DFT results

With MACE-MPA-0 (machine-learned potential), we obtain for orthorhombic NbZr2TiO8 (niobium zirconium titanium oxide) (space group No. 21) (remark: without LO-TO splitting) a top zone-centre optical mode of 675 cm-1.